DFT results

When oxygen-vacancy–hydrogen complex near the amorphous SiO2/amorphous InGaZnO4 interface (model no. 2) (2.3 Å into the amorphous InGaZnO4 from interface 1) is calculated with r²SCAN (remark: one site in one model; one charge is only metastable; the glass itself may hold the carrier; the passivant doesn't stay bonded at the defect; a nearby site is lower; a lower state of another sort isn't counted; includes a wider rearrangement of the stack; an unsure charge correction; the same calculation in HSE06 missed its lab check), the transition level above valence band of amorphous InGaZnO4 (+3/+1) is 2.26 eV.
We ran TASK on V_O with 2 added H near the a-Al2O3/a-InGaZnO4 interface (1.5 Å into the amorphous InGaZnO4 from interface 1) (remark: one site in one model; one charge is only metastable; the glass itself may hold the carrier; the passivant doesn't stay bonded at the defect; includes a wider rearrangement of the stack; the same calculation in HSE06 missed its lab check) and found that its transition level above valence band of amorphous InGaZnO4 (+4/+3) is 3.14 eV.